Relaxed structures from a DFT study of Cu on Si's site at the 30° Shockley partial in Si (Fd-3m)

They can include metastable forms and reference structures, such as a clean host or a free molecule. Learned potentials proposed many of the starting structures, and made any amorphous part.

The defect in the dipole's cell (CuSi575, charge -1), relaxed in r2SCAN:
576
Lattice="20.5541 -18.8822 0.9265 19.5229 18.8822 -0.7957 0 0 15.3992" pbc="T T T"
Si 11.993 9.038 -0.318
Si 25.378 8.992 -0.172
Si 14.231 9.824 -0.2
Si 27.593 9.772 -0.231
Si 14.252 12.196 -0.177
Si 16.547 3.535 -0.083
Si 23.225 3.52 -0.063
Si 16.502 5.893 -0.149
Si 23.193 5.872 -0.113
Si 25.416 6.642 -0.146
Si 18.73 6.668 -0.119
Si 18.71 9.025 -0.135
Si 20.936 9.802 -0.129
Si 20.941 12.159 -0.102
Si 23.163 12.939 -0.126
Si 16.498 12.962 -0.114
Si 23.193 15.297 -0.062
Si 21.015 2.739 -0.045
Si 16.55 15.323 -0.04
Si 18.796 16.109 -0.015
Si 12.376 -0.414 0.141
Si 18.907 -0.398 0.081
Si 14.547 0.39 0.068
Si 21.111 0.385 0.061
Si 12.42 -2.783 0.267
Si 25.757 -2.742 0.253
Si 28.089 -6.655 0.402
Si 10.29 -6.045 0.439
Si 10.283 -3.736 0.439
Si 30.323 -3.43 0.444
Si 30.322 -5.823 0.503
Si 8.06 -6.767 0.573
Si 5.878 -2.784 0.676
Si 32.582 -2.671 0.827
Si 5.95 -0.401 0.851
Si 3.786 0.404 0.942
Si 39.539 -0.404 1.069
Si 37.346 0.404 1.122
Si 4.064 2.76 1.162
Si 6.332 3.528 1.243
Si 32.768 -0.312 1.292
Si 6.38 5.894 1.318
Si 33.102 3.622 1.384
Si 33.171 5.954 1.465
Si 8.628 6.652 1.518
Si 30.869 3.011 1.553
Si 10.876 9.853 1.579
Si 9.184 -0.631 1.719
Si 10.948 2.694 1.681
Si 13.137 5.884 1.681
Si 28.787 6.583 1.687
Si 15.357 9.039 1.737
Si 28.723 8.957 1.665
Si 13.171 3.519 1.763
Si 26.578 3.489 1.839
Si 26.552 5.842 1.763
Si 19.85 5.879 1.814
Si 15.368 6.675 1.76
Si 22.072 6.655 1.808
Si 22.046 9.008 1.792
Si 17.591 9.814 1.785
Si 24.266 9.782 1.758
Si 24.26 12.133 1.779
Si 17.605 12.174 1.813
Si 19.837 12.953 1.831
Si 24.466 0.382 1.941
Si 17.678 2.745 1.865
Si 24.361 2.737 1.855
Si 19.897 3.524 1.871
Si 19.883 15.311 1.902
Si 22.111 16.102 1.885
Si 15.592 -0.4 2.042
Si 22.264 -0.404 1.975
Si 28.821 -0.341 1.958
Si 11.243 0.366 2.038
Si 17.797 0.392 2.005
Si 17.951 -16.108 2.093
Si 20.183 -15.319 2.077
Si 20.245 -12.962 2.147
Si 20.176 -3.536 2.113
Si 15.722 -2.755 2.129
Si 22.391 -2.757 2.119
Si 22.475 -12.179 2.165
Si 15.846 -12.146 2.191
Si 15.834 -9.801 2.225
Si 22.491 -9.819 2.195
Si 18.046 -9.021 2.189
Si 24.724 -9.038 2.243
Si 18.019 -6.67 2.178
Si 24.712 -6.675 2.222
Si 13.57 -5.913 2.244
Si 20.234 -5.89 2.169
Si 13.525 -3.558 2.193
Si 26.906 -3.513 2.22
Si 30.832 0.774 2.239
Si 26.944 -5.879 2.299
Si 9.169 -2.892 2.33
Si 29.131 -2.672 2.297
Si 29.203 -9.846 2.402
Si 11.394 -9.085 2.352
Si 11.376 -6.744 2.372
Si 31.447 -6.644 2.463
Si 6.95 -5.976 2.506
Si 6.963 -3.633 2.549
Si 33.69 -5.872 2.661
Si 33.723 -3.498 2.738
Si 7.255 0.36 2.699
Si 35.999 -2.756 2.816
Si 2.712 -0.41 2.86
Si 0.521 0.399 2.911
Si 36.258 -0.4 3.039
Si 34.093 0.419 3.13
Si 7.477 2.703 3.151
Si 34.149 2.798 3.295
Si 32.087 6.725 3.417
Si 9.747 3.434 3.536
Cu 29.774 3.533 3.468
Si 9.755 5.827 3.477
Si 11.993 9.039 3.532
Si 29.974 5.784 3.582
Si 11.989 6.656 3.578
Si 14.229 9.828 3.648
Si 27.602 9.772 3.586
Si 14.315 2.738 3.729
Si 27.697 2.676 3.743
Si 16.496 5.888 3.701
Si 23.201 5.87 3.727
Si 25.422 6.644 3.678
Si 18.725 6.666 3.729
Si 18.709 9.024 3.712
Si 25.384 8.996 3.668
Si 20.936 9.802 3.717
Si 14.247 12.201 3.67
Si 20.947 12.161 3.743
Si 23.172 12.941 3.718
Si 16.492 12.965 3.739
Si 27.611 0.352 3.841
Si 21.03 2.74 3.804
Si 16.541 3.529 3.768
Si 23.241 3.515 3.779
Si 16.539 15.326 3.814
Si 23.215 15.3 3.78
Si 18.782 16.11 3.839
Si 25.468 -0.454 3.916
Si 18.953 -0.394 3.92
Si 14.435 0.386 3.949
Si 21.157 0.387 3.9
Si 21.272 -16.115 3.993
Si 16.851 -15.308 4.038
Si 23.516 -15.323 4.019
Si 19.056 -2.748 4.028
Si 12.223 -0.432 4.047
Si 16.922 -12.952 4.106
Si 23.58 -12.963 4.094
Si 19.141 -12.174 4.081
Si 19.146 -9.818 4.112
Si 21.368 -9.041 4.117
Si 21.344 -6.688 4.103
Si 16.907 -5.888 4.105
Si 23.566 -5.915 4.132
Si 23.507 -3.567 4.067
Si 16.849 -3.537 4.053
Si 12.413 -2.779 4.124
Si 25.719 -2.781 4.109
Si 25.821 -12.187 4.16
Si 12.528 -9.831 4.245
Si 25.847 -9.818 4.182
Si 14.728 -9.024 4.163
Si 14.7 -6.677 4.156
Si 28.086 -9.033 4.299
Si 28.092 -6.651 4.251
Si 10.248 -5.928 4.293
Si 30.327 -5.824 4.349
Si 10.225 -3.565 4.301
Si 30.336 -3.432 4.283
Si 8.056 -6.757 4.408
Si 5.919 -2.803 4.515
Si 6.13 -0.438 4.637
Si 32.6 -2.672 4.655
Si 3.923 0.387 4.744
Si 30.86 0.795 4.715
Si 39.481 -0.403 4.954
Si 32.901 -0.313 5.017
Si 37.288 0.405 5.016
Si 4.083 2.752 5
Si 6.346 3.518 5.076
Si 33.084 3.655 5.248
Si 6.389 5.888 5.159
Si 33.18 5.98 5.333
Si 30.839 3.052 5.405
Si 8.634 6.65 5.362
Si 10.876 9.853 5.428
Si 10.921 2.68 5.545
Si 13.128 5.874 5.533
Si 28.765 6.627 5.46
Si 28.712 8.986 5.488
Si 13.156 3.504 5.616
Si 26.546 3.494 5.615
Si 26.542 5.85 5.586
Si 15.362 6.668 5.608
Si 22.073 6.655 5.647
Si 15.355 9.033 5.582
Si 22.045 9.008 5.637
Si 17.591 9.809 5.632
Si 24.264 9.781 5.599
Si 24.255 12.131 5.63
Si 28.962 -0.314 5.675
Si 17.682 2.747 5.71
Si 24.342 2.736 5.721
Si 19.899 3.525 5.716
Si 19.851 5.88 5.659
Si 17.609 12.17 5.657
Si 19.842 12.951 5.675
Si 19.891 15.309 5.742
Si 22.122 16.102 5.724
Si 15.628 -0.4 5.847
Si 17.823 0.394 5.825
Si 24.427 0.381 5.837
Si 17.939 -16.107 5.943
Si 20.174 -15.317 5.929
Si 22.235 -0.407 5.861
Si 20.241 -12.96 6.001
Si 22.471 -12.174 6.019
Si 22.491 -9.814 6.047
Si 18.048 -9.019 6.044
Si 18.017 -6.669 6.034
Si 20.232 -5.891 6.023
Si 13.532 -3.561 6.042
Si 20.172 -3.537 5.967
Si 15.728 -2.755 5.97
Si 22.386 -2.759 5.973
Si 11.086 0.346 5.987
Si 15.857 -12.138 6.055
Si 15.836 -9.795 6.082
Si 24.725 -9.032 6.096
Si 24.718 -6.668 6.072
Si 13.576 -5.914 6.085
Si 26.953 -5.869 6.149
Si 26.921 -3.499 6.066
Si 29.158 -2.651 6.129
Si 29.204 -9.847 6.25
Si 11.394 -9.084 6.172
Si 11.38 -6.745 6.173
Si 31.443 -6.644 6.314
Si 9.143 -2.881 6.305
Si 6.943 -5.978 6.352
Si 6.945 -3.637 6.425
Si 33.685 -5.871 6.51
Si 33.718 -3.496 6.589
Si 35.986 -2.75 6.674
Si 2.774 -0.409 6.655
Si 0.58 0.398 6.718
Si 7.089 0.389 6.651
Si 36.13 -0.384 6.923
Si 9.139 -0.628 6.96
Si 33.919 0.447 7.027
Si 7.448 2.721 7.02
Si 34.135 2.806 7.147
Si 9.748 5.833 7.33
Si 32.035 6.719 7.274
Si 9.732 3.443 7.392
Si 29.827 3.564 7.433
Si 29.829 5.917 7.415
Si 11.986 6.656 7.428
Si 11.994 9.037 7.379
Si 27.585 9.787 7.417
Si 16.501 5.894 7.549
Si 25.409 6.645 7.508
Si 25.375 8.996 7.512
Si 14.232 9.824 7.494
Si 14.254 12.195 7.511
Si 27.834 0.425 7.633
Si 14.328 2.739 7.575
Si 27.639 2.768 7.567
Si 16.547 3.536 7.615
Si 23.218 3.52 7.63
Si 23.188 5.873 7.573
Si 18.729 6.668 7.577
Si 18.709 9.026 7.561
Si 20.936 9.802 7.565
Si 20.941 12.159 7.594
Si 23.163 12.939 7.568
Si 16.5 12.961 7.582
Si 23.193 15.297 7.634
Si 25.625 -0.394 7.735
Si 21.011 2.739 7.659
Si 16.554 15.32 7.654
Si 18.799 16.108 7.682
Si 21.286 -16.116 7.832
Si 12.376 -0.413 7.84
Si 18.907 -0.398 7.785
Si 14.547 0.39 7.768
Si 21.11 0.384 7.765
Si 16.849 -15.311 7.889
Si 23.528 -15.326 7.858
Si 23.586 -12.966 7.937
Si 19.144 -12.173 7.938
Si 16.838 -3.537 7.906
Si 23.531 -3.536 7.914
Si 19.045 -2.751 7.88
Si 16.924 -12.955 7.965
Si 25.828 -12.194 8.005
Si 19.152 -9.815 7.965
Si 25.849 -9.824 8.03
Si 14.711 -9.031 8.016
Si 21.375 -9.032 7.969
Si 14.683 -6.682 8.01
Si 21.357 -6.675 7.953
Si 16.893 -5.89 7.958
Si 23.582 -5.893 7.981
Si 12.42 -2.782 7.966
Si 25.755 -2.743 7.954
Si 12.498 -9.82 8.098
Si 28.086 -9.037 8.148
Si 28.09 -6.655 8.102
Si 10.29 -6.044 8.133
Si 10.283 -3.735 8.136
Si 30.325 -3.428 8.137
Si 8.056 -6.756 8.247
Si 30.322 -5.822 8.2
Si 5.878 -2.784 8.37
Si 32.596 -2.702 8.525
Si 5.95 -0.401 8.548
Si 3.786 0.403 8.64
Si 39.542 -0.406 8.762
Si 37.35 0.402 8.81
Si 4.065 2.759 8.858
Si 6.333 3.526 8.941
Si 32.816 -0.361 8.973
Si 6.381 5.892 9.017
Si 33.113 3.616 9.126
Si 33.139 5.953 9.179
Si 8.629 6.65 9.217
Si 28.7 6.729 9.325
Si 28.688 9.06 9.339
Si 10.877 9.849 9.277
Si 9.183 -0.63 9.416
Si 10.948 2.694 9.38
Si 30.908 2.873 9.36
Si 13.138 5.885 9.38
Si 26.508 5.892 9.444
Si 15.357 9.041 9.435
Si 24.264 9.785 9.447
Si 13.171 3.52 9.462
Si 26.539 3.54 9.498
Si 19.848 5.882 9.511
Si 15.369 6.676 9.458
Si 22.07 6.658 9.498
Si 22.044 9.011 9.487
Si 17.593 9.813 9.484
Si 24.258 12.135 9.474
Si 17.606 12.174 9.511
Si 19.839 12.951 9.529
Si 28.82 -0.375 9.637
Si 24.472 0.391 9.643
Si 17.673 2.747 9.565
Si 24.341 2.744 9.559
Si 19.89 3.526 9.571
Si 19.885 15.309 9.6
Si 22.114 16.099 9.584
Si 15.592 -0.398 9.743
Si 22.268 -0.4 9.68
Si 11.242 0.366 9.736
Si 17.796 0.394 9.706
Si 17.96 -16.112 9.782
Si 20.189 -15.32 9.771
Si 20.249 -12.963 9.849
Si 20.177 -3.535 9.813
Si 15.723 -2.752 9.829
Si 22.394 -2.752 9.819
Si 15.829 -12.155 9.902
Si 22.478 -12.18 9.867
Si 15.826 -9.807 9.929
Si 22.492 -9.82 9.896
Si 18.042 -9.025 9.892
Si 24.723 -9.04 9.944
Si 18.017 -6.672 9.879
Si 24.711 -6.677 9.922
Si 13.57 -5.905 9.943
Si 20.234 -5.889 9.87
Si 13.525 -3.553 9.893
Si 26.901 -3.523 9.919
Si 26.941 -5.887 10
Si 9.169 -2.891 10.027
Si 29.124 -2.698 9.998
Si 30.883 0.611 9.956
Si 29.204 -9.849 10.101
Si 11.389 -9.065 10.05
Si 11.376 -6.728 10.072
Si 31.449 -6.649 10.159
Si 6.948 -5.974 10.194
Si 6.962 -3.633 10.243
Si 33.698 -5.894 10.359
Si 33.741 -3.529 10.433
Si 7.253 0.357 10.399
Si 36.011 -2.767 10.515
Si 2.713 -0.412 10.558
Si 0.522 0.396 10.609
Si 36.285 -0.412 10.734
Si 34.121 0.39 10.824
Si 7.476 2.701 10.851
Si 34.206 2.771 10.994
Si 32.033 6.719 11.123
Si 9.746 3.433 11.236
Si 29.787 3.721 11.223
Si 9.755 5.826 11.176
Si 11.993 9.037 11.232
Si 29.792 6.028 11.25
Si 11.989 6.655 11.277
Si 27.582 9.812 11.291
Si 14.313 2.74 11.429
Si 27.65 2.77 11.421
Si 16.497 5.891 11.401
Si 23.185 5.88 11.427
Si 18.728 6.667 11.43
Si 25.398 6.667 11.379
Si 18.71 9.025 11.412
Si 25.371 9.016 11.369
Si 14.231 9.824 11.35
Si 20.939 9.802 11.418
Si 14.25 12.195 11.375
Si 20.948 12.16 11.444
Si 23.174 12.938 11.419
Si 16.495 12.96 11.441
Si 27.696 0.403 11.54
Si 21.02 2.743 11.505
Si 16.538 3.531 11.469
Si 23.228 3.526 11.481
Si 16.543 15.32 11.518
Si 23.216 15.298 11.481
Si 18.786 16.106 11.54
Si 18.952 -0.394 11.621
Si 25.522 -0.396 11.615
Si 14.433 0.389 11.649
Si 21.156 0.389 11.601
Si 21.279 -16.118 11.688
Si 16.889 -15.311 11.734
Si 23.521 -15.326 11.717
Si 19.055 -2.748 11.728
Si 12.221 -0.429 11.747
Si 16.925 -12.955 11.807
Si 23.584 -12.965 11.793
Si 19.144 -12.171 11.781
Si 19.15 -9.814 11.812
Si 21.374 -9.033 11.817
Si 21.352 -6.676 11.803
Si 16.903 -5.891 11.805
Si 23.578 -5.897 11.831
Si 16.847 -3.538 11.753
Si 23.525 -3.54 11.766
Si 12.412 -2.775 11.824
Si 25.744 -2.743 11.806
Si 25.824 -12.188 11.86
Si 12.511 -9.833 11.945
Si 25.848 -9.82 11.882
Si 14.716 -9.028 11.863
Si 14.694 -6.68 11.856
Si 28.087 -9.037 11.998
Si 28.094 -6.656 11.951
Si 10.245 -5.918 11.994
Si 30.331 -5.833 12.048
Si 10.223 -3.558 12.001
Si 30.342 -3.444 11.985
Si 8.045 -6.728 12.111
Si 5.922 -2.811 12.217
Si 6.13 -0.444 12.338
Si 32.627 -2.722 12.355
Si 3.922 0.383 12.445
Si 30.931 0.607 12.405
Si 32.985 -0.393 12.727
Si 39.487 -0.407 12.656
Si 37.294 0.4 12.72
Si 4.083 2.749 12.7
Si 6.346 3.516 12.776
Si 33.138 3.614 12.935
Si 6.389 5.886 12.859
Si 30.937 2.863 13.021
Si 33.147 5.951 13.019
Si 8.634 6.648 13.063
Si 10.876 9.851 13.129
Si 10.92 2.68 13.246
Si 13.128 5.874 13.234
Si 28.702 6.724 13.213
Si 28.69 9.054 13.207
Si 13.155 3.505 13.317
Si 26.507 5.891 13.301
Si 15.362 6.668 13.31
Si 15.355 9.034 13.287
Si 22.045 9.01 13.342
Si 17.592 9.809 13.334
Si 24.265 9.782 13.312
Si 24.254 12.131 13.336
Si 28.985 -0.353 13.395
Si 17.679 2.749 13.41
Si 24.339 2.745 13.414
Si 19.895 3.527 13.418
Si 26.539 3.538 13.35
Si 19.852 5.882 13.363
Si 22.075 6.657 13.358
Si 17.61 12.169 13.361
Si 19.843 12.95 13.378
Si 19.892 15.308 13.445
Si 22.123 16.1 13.425
Si 15.627 -0.399 13.546
Si 17.821 0.395 13.524
Si 24.44 0.391 13.537
Si 17.965 -16.114 13.642
Si 20.191 -15.319 13.627
Si 22.244 -0.401 13.557
Si 20.246 -12.961 13.698
Si 15.833 -12.154 13.744
Si 22.474 -12.174 13.717
Si 22.493 -9.814 13.745
Si 18.042 -9.024 13.742
Si 18.015 -6.672 13.733
Si 20.232 -5.89 13.722
Si 13.532 -3.557 13.741
Si 20.174 -3.536 13.666
Si 15.728 -2.753 13.67
Si 22.39 -2.754 13.672
Si 11.085 0.347 13.688
Si 15.827 -9.806 13.777
Si 24.725 -9.033 13.794
Si 24.717 -6.669 13.771
Si 13.576 -5.909 13.785
Si 26.95 -5.875 13.846
Si 26.916 -3.508 13.764
Si 29.151 -2.684 13.832
Si 11.391 -9.071 13.876
Si 11.38 -6.735 13.873
Si 29.204 -9.85 13.95
Si 31.445 -6.647 14.017
Si 9.142 -2.881 14.008
Si 6.944 -5.982 14.071
Si 6.946 -3.641 14.134
Si 33.688 -5.881 14.221
Si 33.72 -3.509 14.307
Si 35.987 -2.754 14.376
Si 2.773 -0.411 14.358
Si 0.58 0.396 14.422
Si 7.088 0.387 14.352
Si 36.14 -0.389 14.634
Si 9.139 -0.628 14.663
Si 33.931 0.436 14.749
Si 7.447 2.72 14.721
Si 34.175 2.796 14.844
Si 29.846 3.536 14.986
Si 9.748 5.832 15.031
Si 32.037 6.708 14.968
Si 9.73 3.443 15.093
Si 29.837 5.888 15.076
Si 11.985 6.656 15.129
Si 27.847 0.423 15.335
Si 14.328 2.738 15.275
Si 27.66 2.766 15.266
Si 25.634 -0.393 15.434
Si 21.286 -16.117 15.537
Si 16.874 -15.313 15.58
Si 23.529 -15.328 15.56
Si 23.586 -12.967 15.637
Si 19.144 -12.172 15.629
Si 16.838 -3.537 15.604
Si 23.532 -3.535 15.614
Si 19.045 -2.751 15.579
Si 16.926 -12.956 15.652
Si 25.828 -12.194 15.704
Si 19.153 -9.814 15.661
Si 25.849 -9.824 15.729
Si 14.71 -9.034 15.712
Si 21.375 -9.031 15.667
Si 14.683 -6.685 15.707
Si 21.358 -6.674 15.652
Si 16.893 -5.891 15.656
Si 23.583 -5.892 15.68
Si 12.499 -9.828 15.792
Si 28.086 -9.037 15.847
